Simulation summary

compound & space group & system & theory & remark & result \\
\hline
CH3Cl & P21/c & at 4 GPa & MACE-MPA-0+D3(BJ) (machine-learned potential) & without LO-TO splitting & highest optical phonon frequency at Γ 3156 1/cm \\
La$_2$ScFeO$_6$ & P$\bar{6}$m2 & - & HSE06 & - & effective mass of electrons 0.60 m_0 \\
Ti$_2$Si & I4/mcm & at the lattice parameters of Ti$_2$Ge & PET-OMat-S (machine-learned potential) & - & G$_{Hill}$ 81.66 GPa; Young's modulus E in the Hill approximation 197.5 GPa; second-order elastic constant C$_{11}$ 205.3 GPa; second-order elastic constant C$_{12}$ 86.51 GPa; second-order elastic constant C$_{13}$ 60.32 GPa; second-order elastic constant C$_{33}$ 196.5 GPa \\
Hf$_3$AgCu$_2$Zn$_3$ & P$\bar{6}$2m & - & optB88-vdW & doubtful: it includes the strain energy of another functional's geometry & formation energy per atom -0.2 eV atom⁻¹ \\